Simulation summary

Within r2SCAN+rVV10 with HSE06 band edges, the 2D heterostructure WSeTe/WSSe is found to have a conduction band lineup (top layer measured from the bottom layer) of 0.138 eV.
the 2D heterostructure WSeS/PtTeS was studied in r2SCAN+rVV10 with HSE06 band edges, where its conduction band lineup (top layer measured from the bottom layer) equals 1.192 eV.
Within r2SCAN+rVV10 with HSE06 band edges, the 2D heterostructure MoO3/ZrSSe (remark: unreliable, as it has next to no gap) is found to have a conduction band lineup (top layer measured from the bottom layer) of -0.852 eV.
the 2D heterostructure SnS/MoS2 was studied in r2SCAN+rVV10 with HSE06 band edges, where its conduction band lineup (top layer measured from the bottom layer) equals 1.041 eV.
Within r2SCAN+rVV10 with HSE06 band edges, the 2D heterostructure HgI2/GaSe is found to have a conduction band lineup (top layer measured from the bottom layer) of -0.518 eV.
the 2D heterostructure WTe2/PtS2 was studied in r2SCAN+rVV10 with HSE06 band edges, where its conduction band lineup (top layer measured from the bottom layer) equals 0.536 eV.
Within r2SCAN+rVV10 with HSE06 band edges, the 2D heterostructure PtSTe/SnS is found to have a conduction band lineup (top layer measured from the bottom layer) of -0.733 eV.
the 2D heterostructure GaTe/MoSTe was studied in r2SCAN+rVV10 with HSE06 band edges, where its conduction band lineup (top layer measured from the bottom layer) equals -0.237 eV.
Within r2SCAN+rVV10 with HSE06 band edges, the 2D heterostructure MoTeSe/PtSe2 is found to have a conduction band lineup (top layer measured from the bottom layer) of -0.086 eV.
the 2D heterostructure MoSSe/PdS2 was studied in r2SCAN+rVV10 with HSE06 band edges, where its conduction band lineup (top layer measured from the bottom layer) equals 0.337 eV.
Within r2SCAN+rVV10 with HSE06 band edges, the 2D heterostructure arsenene/SnSb2Te4 is found to have a conduction band lineup (top layer measured from the bottom layer) of 0.859 eV.
Within r2SCAN+rVV10 with HSE06 band edges, the 2D heterostructure PtSTe/MoxW1−xS2 (x = 0.25) is found to have a conduction band lineup (top layer measured from the bottom layer) of 0.106 eV.
the 2D heterostructure WSe2/In2Se3-oct was studied in r2SCAN+rVV10 with HSE06 band edges (remark: unreliable, as it has next to no gap), where its conduction band lineup (top layer measured from the bottom layer) equals 1.647 eV.
the 2D heterostructure MoTe2/MoSSe was studied in r2SCAN+rVV10 with HSE06 band edges, where its conduction band lineup (top layer measured from the bottom layer) equals -0.065 eV.
the 2D heterostructure WSSe/TeO2 was studied in r2SCAN+rVV10 with HSE06 band edges, where its conduction band lineup (top layer measured from the bottom layer) equals -0.350 eV.
Within r2SCAN+rVV10 with HSE06 band edges, the 2D heterostructure PdS2/GaSe is found to have a conduction band lineup (top layer measured from the bottom layer) of -0.635 eV.